{"compound": "monoclinic ZrO₂", "space_group": "P2₁/c, No. 14", "system": "cobalt incorporated on the zirconium sublattice (Co_Zr), charge 0, spin 5/2, about C1 symmetry, nucleus: Zr with 7 O at 2.05 to 2.26 Å, 3.8 Å from the atom with the most spin", "method": "r²SCAN on HSE06 geometries", "remark": "not checked against measurements", "⁹¹Zr quadrupole coupling constant CQ [MHz]": -29.0}
{"compound": "ordered Hf₀.₅Zr₀.₅O₂", "space_group": "Pc, No. 7", "system": "vacancy–lanthanum defect pair (V_O–La_Zr), polar orthorhombic phase, Hf and Zr in alternate (001) planes, charge 0, spin 1/2, on the O site with 1 Hf and 2 Zr at a mean 2.11 Å, about C1 symmetry, nucleus: Zr with 6 O at 2.02 to 2.24 Å, 3.58 Å from the atom with the most spin", "method": "r²SCAN on HSE06 geometries", "⁹¹Zr quadrupole coupling constant CQ [MHz]": -32.0, "N↑ − N↓ in the atom's Voronoi cell [electrons]": 0.190}